First-principles data

Task: estimate the DFT (r2SCAN) result for KCaCO$_3$F in P$\bar{6}$m2 ((0001) in-plane biaxial strain of +2%, no out-of-plane cell relaxation).
Answer: calculated smallest direct gap 4.883 eV